[r2SCAN+rVV10] otherwise H-terminated Si(001)-(2×1) with rebonded SB steps, reaction AsH2C(CH3)3(g) → AsHC(CH3)3* + H* (dissociative adsorption) at two neighbouring rebonded atoms at a step's foot (bare Si and bare Si), 4.73 nm² cell (remark: not checked against measurements): E_ads of the unreacted molecule (negative = bound) = -1.27 eV, product energy referenced to the separated reactants = -2.94 eV